DFT results

Task: estimate the DFT-r2SCAN result for Mg₂Zn (Pnnm, no. 58).
Answer: G-modulus 14 GPa and modulus of elasticity in tension 39 GPa

Q: What does r2SCAN+rVV10 give for Hg3As4O8 (P21/c)?
A: The G-modulus is 8 GPa and the modulus of elasticity in tension is 20 GPa.

Task: estimate the r2SCAN+rVV10 result for RbBiO₃ (Pm3̄m, no. 221).
Answer: G-modulus 83 GPa and modulus of elasticity in tension 198 GPa

Task: estimate the r2SCAN+rVV10 result for TiNb₃Te₃I₅ (Cm, no. 8).
Answer: G-modulus 18 GPa and modulus of elasticity in tension 44 GPa

Task: estimate the DFT-PBEsol result for Ni₃InGa₂ (P4/mmm, no. 123).
Answer: G-modulus 54 GPa and modulus of elasticity in tension 146 GPa

Task: estimate the DFT-r2SCAN result for Ru4ZnSi3 (P4/nbm).
Answer: G-modulus 117 GPa and modulus of elasticity in tension 305 GPa

Task: estimate the DFT-r2SCAN result for BeB₂CN₄ (Pmn2₁, no. 31).
Answer: G-modulus 354 GPa and modulus of elasticity in tension 800 GPa

Task: estimate the r2SCAN+rVV10 result for Li₂Sn₂Te₃ (R3̄m, no. 166).
Answer: G-modulus 22 GPa and modulus of elasticity in tension 56 GPa

Q: What does DFT-PBEsol give for ScTi2Ge2N6 (R-3m)?
A: The G-modulus is 80 GPa and the modulus of elasticity in tension is 191 GPa.

Q: What does r2SCAN+rVV10 give for Li₂CaGe₂Te₄ (R3̄m, no. 166)?
A: The G-modulus is 26 GPa and the modulus of elasticity in tension is 64 GPa.

Q: What does r2SCAN+rVV10 give for W₃MoTe₈ (P6₃/mmc, no. 194)?
A: The G-modulus is 32 GPa and the modulus of elasticity in tension is 75 GPa.

Task: estimate the r2SCAN+rVV10 result for CaPb₄Te₅ (C2/m, no. 12).
Answer: G-modulus 26 GPa and modulus of elasticity in tension 65 GPa

Q: What does DFT-r2SCAN give for NbVAl₂ (P4/mmm, no. 123)?
A: The G-modulus is 63.4 GPa and the modulus of elasticity in tension is 166 GPa.

Task: estimate the r2SCAN+rVV10 result for LiIn₃AlP₃TeS (Imm2, no. 44).
Answer: G-modulus 25 GPa and modulus of elasticity in tension 65 GPa

Task: estimate the r2SCAN+rVV10 result for Zn₂AsI (I4̄2d, no. 122).
Answer: G-modulus 19 GPa and modulus of elasticity in tension 50 GPa

Q: What does DFT-PBEsol give for Li₆Os₈Rh₇ (P3̄m1, no. 164)?
A: The G-modulus is 85 GPa and the modulus of elasticity in tension is 220 GPa.